DFT results

Mn3Rb3O2F8 in Amm2 by r2SCAN+U -> calculated density 4.30 g/cm³, E_compound − E_competing phases 101 meV atom⁻¹
PtTi3Zr2Sb3 in P6_3/mcm by r2SCAN+rVV10 -> calculated density 8.51 g/cm³, E_compound − E_competing phases 75 meV atom⁻¹, cohesive energy (E_coh) 5.30 eV per atom, DOS at EF 0.64 per eV per atom
CaEu3Sb3Te in Pm-3m by r²SCAN -> calculated density 6.08 g/cm³, E_compound − E_competing phases 127 meV atom⁻¹, cohesive energy (E_coh) 3.56 eV per atom, DOS at EF 1.40 per eV per atom
Ga3Co5Ti3 in P3m1 by GGA-PBE -> calculated density 7.47 g/cm³, E_compound − E_competing phases 6 meV atom⁻¹, cohesive energy (E_coh) 4.94 eV per atom, DOS at EF 0.12 per eV per atom
Si in Ia-3 by r²SCAN -> calculated density 2.54 g/cm³, E_compound − E_competing phases 187 meV atom⁻¹, DOS at EF 0.04 per eV per atom [measured: density = 2.559 g/cm³ (Si-III (gamma), cubic, metastable, after pressure release)]
Mn5MgAs4 in P-3m1 by r²SCAN -> calculated density 5.21 g/cm³, cohesive energy (E_coh) 3.41 eV per atom
Li2PdPb in F-43m by r²SCAN -> calculated density 8.02 g/cm³, E_compound − E_competing phases -25 meV atom⁻¹, cohesive energy (E_coh) 2.98 eV per atom, DOS at EF 0.33 per eV per atom
PbPd2La2 in P4/mbm by r2SCAN+rVV10 -> calculated density 9.32 g/cm³, E_compound − E_competing phases -46 meV atom⁻¹, cohesive energy (E_coh) 4.99 eV per atom, DOS at EF 0.52 per eV per atom
SnSe9 in C2 by GGA-PBE -> calculated density 4.85 g/cm³, E_compound − E_competing phases 67 meV atom⁻¹, cohesive energy (E_coh) 2.71 eV per atom
Ba2SiH in Pmn2_1 by r²SCAN -> calculated density 4.29 g/cm³, cohesive energy (E_coh) 3.16 eV per atom
MgTiH6 in R-3m by GGA-PBE -> calculated density 2.66 g/cm³, E_compound − E_competing phases 221 meV atom⁻¹, cohesive energy (E_coh) 2.58 eV per atom, DOS at EF 0.17 per eV per atom
CuIrEu in Imma by r²SCAN -> calculated density 12.77 g/cm³, E_compound − E_competing phases -13 meV atom⁻¹, cohesive energy (E_coh) 4.79 eV per atom, DOS at EF 0.91 per eV per atom
In3AgSb2Te2 in P-4m2, treated as non-magnetic by r2SCAN+rVV10 -> calculated density 5.79 g/cm³, cohesive energy (E_coh) 2.97 eV per atom
Cr3CaCs4Br12 in Im-3 by r²SCAN -> calculated density 4.32 g/cm³, E_compound − E_competing phases 13 meV atom⁻¹, cohesive energy (E_coh) 3.22 eV per atom
cadmium hydroxide (Cd(OH)2) in Fdd2 by r2SCAN+D4 -> calculated density 5.29 g/cm³, E_compound − E_competing phases 28 meV atom⁻¹ [measured: Cd(OH)2 (trigonal, P-3m1): density = 4790 kg/m³, or 4.79 g/cm³ (288 K)]
Ba2Ge in Pnma by r2SCAN+rVV10 -> calculated density 5.05 g/cm³, E_compound − E_competing phases -71 meV atom⁻¹, cohesive energy (E_coh) 3.50 eV per atom